## 4H-silicon carbide, Nb_C center, 4H polytype, Nb displaced from the quasi-cubic C site, q = +1
r2SCAN + T-matrix results
remark: not checked against measurements; the defect's scattering is probably a little low; a charged defect's resonance can depend on the cell's size
lowest resonant phonon-scattering frequency (sharp or broad, from the scattering phase shifts): 4.0 THz